compound & system & theory & remark & result \\
\hline
clean m-HfO2(-111) & N atom (in C4H12NSi; bonded to H, C and Si, and to Hf of the surface) of reacted SiH2(NHtBu)2 (split into C4H12NSi (on Hf and O) and C4H10N (on Hf)), surface coverage 0.76 nm⁻² & PBEsol ΔSCF on r²SCAN+rVV10 geometries & not checked against measurements; other products may be lower & core-level N 1s binding-energy shift (relative to N bonded to H, C and Si in gaseous SiH2(NHtBu)2) 0.97 eV \\
wurtzite AlN with 8.33% Ca and 8.33% Ti on the cation sublattice & cell relaxed to zero stress, single Al40Ca4Ti4N48 SQS, lowest-energy polarization inversion path found with no imposed uniformity, 48 f.u. & r²SCAN & not checked against measurements & ferroelectric switching energy barrier 76.4 meV per formula unit \\